Formula	Space group	Case	Method	Remark	Result	lab value
O3SnTi	Imma, No. 74	-	r2SCAN	-	theoretical density 5.905 g/cm³; mean distance to the closest neighbouring atom 2.068 Å; unit-cell edge length a 5.560 Å; lattice constant b 7.675 Å; c 5.657 Å; mean distance between the tin site and the 12 closest atoms 2.785 Å	-
B1 BrK	-	-	PBE	-	theoretical density 2.624 g/cm³; mean distance to the closest neighbouring atom 3.352 Å; unit-cell edge length a 6.703 Å; mean distance between the bromine site and the 6 closest atoms 3.352 Å	density = 2.76 g/cm³ (single crystal, 300 K), a = 6.57 Å (cubic)
AlCa2Sb	Amm2, No. 38	-	PBEsol	-	theoretical density 3.422 g/cm³; mean distance to the closest neighbouring atom 2.983 Å; unit-cell edge length a 4.218 Å; lattice constant b 4.614 Å; c 11.41 Å; mean distance between the aluminum site and the 9 closest atoms 3.153 Å	-
Ni5Pd	R32, No. 155	opposite spins on successive (10-10) layers	PBE	-	theoretical density 9.451 g/cm³; mean distance to the closest neighbouring atom 2.507 Å	-
CsCl-type IrSc	-	-	r2SCAN	-	theoretical density 11.82 g/cm³; mean distance to the closest neighbouring atom 2.787 Å; unit-cell edge length a 3.218 Å; mean distance between the scandium site and the 8 closest atoms 2.787 Å	a = 3.205 Å (CsCl type)
Ba2InO6Ta	P4/mmm, No. 123	-	PBE	-	theoretical density 7.416 g/cm³; mean distance to the closest neighbouring atom 2.204 Å; unit-cell edge length a 4.170 Å; c 8.582 Å; mean distance between the tantalum site and the 2 closest atoms 1.953 Å	-
CIn	P63mc, No. 186	-	r2SCAN	-	theoretical density 6.221 g/cm³; mean distance to the closest neighbouring atom 2.201 Å; unit-cell edge length a 3.581 Å; c 6.097 Å; mean distance between the carbon site and the 4 closest atoms 2.226 Å	-
BaSrHf2O6	Fm-3m	-	PBEsol	-	theoretical density 8.038 g/cm³; mean distance to the closest neighbouring atom 2.232 Å; unit-cell edge length a 8.244 Å; mean distance between the hafnium site and the 6 closest atoms 2.061 Å	-
MoNiP2	P-3m1, No. 164	-	PBEsol	-	theoretical density 6.850 g/cm³; mean distance to the closest neighbouring atom 2.312 Å; unit-cell edge length a 3.310 Å; c 5.534 Å; mean distance between the molybdenum site and the 6 closest atoms 2.467 Å	-
In7N8Y	Cmmm, No. 65	-	PBEsol	-	theoretical density 8.154 g/cm³; mean distance to the closest neighbouring atom 2.310 Å; unit-cell edge length a 6.624 Å; lattice constant b 9.327 Å; c 6.623 Å; mean distance between the indium site and the 6 closest atoms 2.333 Å	-
Sb2S3	C2/m	-	PBE+D3(BJ)	-	theoretical density 4.736 g/cm³; mean distance to the closest neighbouring atom 2.514 Å; unit-cell edge length a 14.01 Å; lattice constant b 3.797 Å; c 9.003 Å; ∠(a, c) of the conventional cell 95.66 deg	Sb2S3 (Pnma): density = 4.6 g/cm³ (293 K)
ordered Sc0.8Ga0.2N	R-3m, No. 166	-	PBE	-	theoretical density 4.747 g/cm³; mean distance to the closest neighbouring atom 2.229 Å; unit-cell edge length a 3.175 Å; c 38.41 Å; mean distance between the gallium site and the 6 closest atoms 2.189 Å	-
CsCl-type RuTi	-	-	PBEsol	-	theoretical density 8.762 g/cm³; mean distance to the closest neighbouring atom 2.637 Å; unit-cell edge length a 3.045 Å; mean distance between the titanium site and the 8 closest atoms 2.637 Å	a = 3.067 Å (B2)
NbSTe	P63mc, No. 186	-	PBE+D3(BJ)	-	theoretical density 6.307 g/cm³; mean distance to the closest neighbouring atom 2.573 Å; unit-cell edge length a 3.462 Å; c 12.81 Å; mean distance between the niobium site and the 6 closest atoms 2.631 Å	-
K2O6PTa	Fm-3m, No. 225	-	PBEsol	-	theoretical density 6.109 g/cm³; mean distance to the closest neighbouring atom 1.950 Å; unit-cell edge length a 7.488 Å; mean distance between the phosphorus site and the 6 closest atoms 1.742 Å	-
ordered Si0.5Sn0.5	P63mc, No. 186	-	r2SCAN	-	theoretical density 4.479 g/cm³; mean distance to the closest neighbouring atom 2.601 Å; unit-cell edge length a 4.239 Å; c 6.994 Å; shortest Sn–X distance (X any atom) 2.601 Å	-
MgCdO2	P3m1	-	r2SCAN	-	theoretical density 5.002 g/cm³; mean distance to the closest neighbouring atom 2.023 Å; unit-cell edge length a 3.394 Å; c 5.615 Å; mean distance between the cadmium site and the 4 closest atoms 2.171 Å	-
O9Pb3W2	R-3c, No. 167	-	LDA	-	theoretical density 10.10 g/cm³; mean distance to the closest neighbouring atom 2.029 Å; unit-cell edge length a 9.779 Å; c 13.50 Å; mean distance between the lead site and the 12 closest atoms 2.826 Å	-
ordered Hf0.6Zr0.4N	R-3m, No. 166	-	PBE	-	theoretical density 11.04 g/cm³; mean distance to the closest neighbouring atom 2.266 Å; unit-cell edge length a 3.224 Å; c 39.49 Å; mean distance between the zirconium site and the 6 closest atoms 2.302 Å	-
Pb2SnO4	I4/mmm	-	PBE	-	theoretical density 9.014 g/cm³; mean distance to the closest neighbouring atom 2.173 Å; unit-cell edge length a 4.135 Å; c 12.87 Å; mean distance between the lead site and the 9 closest atoms 2.826 Å	-
O3S3Sc4	P2/m, No. 10	-	r2SCAN	-	theoretical density 3.418 g/cm³; mean distance to the closest neighbouring atom 2.247 Å; unit-cell edge length a 6.333 Å; lattice constant b 3.348 Å; c 7.619 Å; ∠(a, c) of the conventional cell 103.0 deg	-
B2 AlRh	-	-	PBE	-	theoretical density 7.967 g/cm³; mean distance to the closest neighbouring atom 2.600 Å; unit-cell edge length a 3.003 Å; mean distance between the aluminum site and the 8 closest atoms 2.600 Å	density = 8.1 g/cm³ (X-ray), a = 2.99 Å (CsCl type)
CoFeMnPt	P4mm, No. 99	-	PBEsol	doubtful	theoretical density 12.22 g/cm³; mean distance to the closest neighbouring atom 2.481 Å; unit-cell edge length a 2.736 Å; c 6.622 Å; mean distance between the cobalt site and the 14 closest atoms 2.647 Å	-
InO3Sc	P3m1, No. 156	-	LDA	-	theoretical density 6.083 g/cm³; mean distance to the closest neighbouring atom 2.098 Å; unit-cell edge length a 3.346 Å; c 5.849 Å; mean distance between the indium site and the 8 closest atoms 2.392 Å	-
Ge2SeTe	Cm	Cm order with 56% unlike pairs	r2SCAN	-	theoretical density 5.610 g/cm³; mean distance to the closest neighbouring atom 2.661 Å; unit-cell edge length a 13.65 Å; lattice constant b 4.060 Å; c 11.98 Å; ∠(a, c) of the conventional cell 109.7 deg	-
Co3Ni5Sn4Ti4	P-43m, No. 215	-	PBE	-	theoretical density 8.304 g/cm³; mean distance to the closest neighbouring atom 2.626 Å; unit-cell edge length a 6.103 Å; mean distance between the titanium site and the 14 closest atoms 2.818 Å	-
AsB2N	P-3m1, No. 164	-	rev-vdW-DF2	-	theoretical density 4.723 g/cm³; mean distance to the closest neighbouring atom 1.988 Å; unit-cell edge length a 2.595 Å; c 6.663 Å; mean distance between the arsenic site and the 6 closest atoms 2.595 Å	-
ordered Sn0.25Si0.75O2	Immm, No. 71	-	PBEsol	-	theoretical density 5.122 g/cm³; mean distance to the closest neighbouring atom 1.804 Å; unit-cell edge length a 5.661 Å; lattice constant b 6.058 Å; c 6.257 Å; mean distance between the tin site and the 6 closest atoms 1.998 Å	-
Ge2O6SiZr	P4/mmm, No. 123	-	r2SCAN	-	theoretical density 5.095 g/cm³; mean distance to the closest neighbouring atom 1.996 Å; unit-cell edge length a 3.962 Å; c 7.488 Å; mean distance between the silicon site and the 6 closest atoms 1.867 Å	-
ordered ZnSe0.5Te0.5	R3m, No. 160	-	PBEsol	-	theoretical density 5.579 g/cm³; mean distance to the closest neighbouring atom 2.487 Å; unit-cell edge length a 4.142 Å; c 20.27 Å; mean distance between the zinc site and the 4 closest atoms 2.538 Å	-
AgAl4Mn2Ni	Pmmm, No. 47	-	PBE	-	theoretical density 5.839 g/cm³; mean distance to the closest neighbouring atom 2.597 Å; unit-cell edge length a 2.798 Å; lattice constant b 5.612 Å; c 6.962 Å; mean distance between the silver site and the 12 closest atoms 2.746 Å	-
AsB3GaN3	Pmm2, No. 25	-	r²SCAN+D3(BJ)	-	theoretical density 3.718 g/cm³; mean distance to the closest neighbouring atom 1.558 Å; unit-cell edge length a 2.839 Å; lattice constant b 6.747 Å; c 5.109 Å; mean distance between the gallium site and the 3 closest atoms 1.827 Å	-